{"compound": "Ga4BAs5", "space_group": "I-4m2", "method": "PET-OMat-S+D3(BJ) (machine-learned potential)", "bulk modulus [GPa]": 76}
{"compound": "TiSrP2O8", "space_group": "C2/m", "method": "r²SCAN", "enthalpy of formation [eV atom⁻¹]": -2.95}